First-principles data

Crystal & Symmetry & System & Functional & Remark & Result \\
\hline
Mo1 S1 Se1 & No. 187 & neutral missing S atom, 24-atom cell & LDA & - & calculated ε(lowest unoccupied) − ε(highest occupied) 0.036 eV \\
Pb5 Se8 Sn3 & No. 10 & neutral missing Se atom (site 3 of 5), 32-atom cell & GGA-PBE & - & calculated ε(lowest unoccupied) − ε(highest occupied) 0.000 eV \\
chalcopyrite zinc tin arsenide & - & - & LDA & - & calculated ε(lowest unoccupied) − ε(highest occupied) 0.055 eV \\
CdI2-type hafnium diselenide & - & Se-site P, 25% P & LDA+SOC & - & calculated ε(lowest unoccupied) − ε(highest occupied) 0.000 eV \\
ordered PbSe$_{0.75}$S$_{0.25}$ & No. 221 & - & GGA-PBE & - & calculated ε(lowest unoccupied) − ε(highest occupied) 0.100 eV \\
Bi1 Ge1 Sb1 Te4 & No. 160 & neutral Te-on-Sb antisite defect, 28-atom cell & LDA & - & calculated ε(lowest unoccupied) − ε(highest occupied) 0.000 eV \\
ordered In$_{0.8}$Al$_{0.2}$P$_{0.6}$Sb$_{0.4}$ & No. 8 & neutral missing P atom (site 2 of 3), 30-atom cell & r²SCAN & - & calculated ε(lowest unoccupied) − ε(highest occupied) 0.000 eV \\
chalcopyrite AgGaSe2 & I-42d & - & GGA-PBE & - & calculated ε(lowest unoccupied) − ε(highest occupied) 0.196 eV \\
Ge9Si & Cm & - & GFN1-xTB (tight binding) & - & calculated ε(lowest unoccupied) − ε(highest occupied) 0.043 eV \\
Ba4Ti2PtO10 & Cmce & neutral Li interstitial, 34-atom cell & HSE & - & calculated ε(lowest unoccupied) − ε(highest occupied) 2.096 eV; total magnetization of the cell 1 μB; largest local spin magnetic moment μ$_{spin}$ 0.575 μB \\
HfPdSi & Pnma & neutral Pd vacancy, 24-atom cell & HSE & - & calculated ε(lowest unoccupied) − ε(highest occupied) 0.000 eV \\
Ga2 N3 Sc1 & No. 186 & N-site C (next to 3 Ga and 1 Sc), 1 in 24 & HSE06+D3(BJ) & - & calculated ε(lowest unoccupied) − ε(highest occupied) 1.397 eV; total magnetization of the cell 1 μB; largest local spin magnetic moment μ$_{spin}$ 0.450 μB \\
CaGe2 & P-3m1 & Cd substituting for Ca, 1 in 9 & LDA & - & calculated ε(lowest unoccupied) − ε(highest occupied) 0.081 eV \\
molybdenite (molybdenum disulfide) & No. 194 & Mo-site Al, 1 in 8 & r²SCAN & - & calculated ε(lowest unoccupied) − ε(highest occupied) 0.000 eV \\
Ge5 Si1 & No. 156 & neutral Si self-interstitial, 24-atom cell & LDA & - & calculated ε(lowest unoccupied) − ε(highest occupied) 0.000 eV \\
ordered W$_{0.25}$Mo$_{0.75}$Te$_2$ & No. 187 & Te-site Sb (site 4 of 4), 12.5% Sb & LDA & - & calculated ε(lowest unoccupied) − ε(highest occupied) 0.000 eV; calculated largest gap near E$_F$ 0.264 eV \\
Al1 In5 N6 & No. 156 & In-site Sn (site 4 of 5), 20% Sn & GGA-PBE & - & calculated ε(lowest unoccupied) − ε(highest occupied) 0.000 eV \\
Li1 Sb1 Se2 & - & Se-site Bi (6-fold site) in a sheet, 1 in 16 & PBE+D3(BJ) & - & calculated ε(lowest unoccupied) − ε(highest occupied) 0.000 eV \\
Cd1 O4 Si1 Zn1 & No. 24 & neutral Si self-interstitial, 28-atom cell & HSE06@PBE & - & calculated ε(lowest unoccupied) − ε(highest occupied) 1.837 eV \\
B20 cobalt monosilicide & No. 198 & neutral missing Si atom, 32-atom cell & GGA-PBEsol & doubtful: the moment doesn't fit the electron count, so bands are partly filled on this k-mesh & calculated ε(lowest unoccupied) − ε(highest occupied) 0.000 eV \\
Mg2ZnO3 & C2/m & Au substituting for Mg (site 1 of 2), 1 in 12 & mBJ & - & calculated ε(lowest unoccupied) − ε(highest occupied) 1.394 eV \\
CdCuF4 & I4/mcm & Cr substituting for Cu, 1 in 4 & HSEsol & - & calculated ε(lowest unoccupied) − ε(highest occupied) 0.777 eV; total magnetization of the cell 7 μB; largest local spin magnetic moment μ$_{spin}$ 3.033 μB \\
Fe1 S1 Te1 & No. 31 & Te-site Bi, 25% Bi & r²SCAN & - & calculated ε(lowest unoccupied) − ε(highest occupied) 0.000 eV \\
Cr1 Ge1 Te3 & No. 148 & - & rev-vdW-DF2 & - & calculated ε(lowest unoccupied) − ε(highest occupied) 0.173 eV \\
Mg1 O3 Zn2 & No. 156 & Zn-site Ni (site 1 of 2), 25% Ni & GGA-PBE & - & calculated ε(lowest unoccupied) − ε(highest occupied) 0.000 eV \\
ordered In$_{0.75}$Ga$_{0.25}$As & No. 160 & As-site P (site 4 of 4), 1 in 16 & r²SCAN & - & calculated ε(lowest unoccupied) − ε(highest occupied) 0.090 eV \\
ordered W$_{0.5}$Mo$_{0.5}$Te$_2$ & No. 187 & Te-site P (next to 3 Mo), 1 in 16 & HSE & doubtful: the step to a band edge, which was taken from another method's bands, may not hold here & calculated ε(lowest unoccupied) − ε(highest occupied) 0.000 eV \\
Hg1 K1 Sb1 & No. 194 & Sb-site Se, 25% Se & GGA-PBE & - & calculated ε(lowest unoccupied) − ε(highest occupied) 0.000 eV \\
α-lithium aluminate & - & Al-site Pb, under -0.75% of biaxial strain in the (0001) plane ({111} on the underlying cubic axes), 1 in 7 & HSE06@PBE & - & calculated ε(lowest unoccupied) − ε(highest occupied) 1.090 eV; total magnetization of the cell 0.999 μB; largest local spin magnetic moment μ$_{spin}$ 0.257 μB \\
ordered Ga$_{0.75}$Al$_{0.25}$P$_{0.75}$Sb$_{0.25}$ & No. 156 & - & GGA-PBE & - & calculated ε(lowest unoccupied) − ε(highest occupied) 0.000 eV \\
ordered GaTe$_{0.25}$Se$_{0.25}$S$_{0.5}$ & No. 156 & Ga-site Si (site 4 of 4), 1 in 16 & vdW-DF-cx & - & calculated ε(lowest unoccupied) − ε(highest occupied) 0.000 eV \\
ordered Hg$_{0.5}$Cd$_{0.5}$S$_{0.5}$Te$_{0.5}$ & No. 115 & Cd-site Ga, 12.5% Ga & r²SCAN & - & calculated ε(lowest unoccupied) − ε(highest occupied) 0.000 eV \\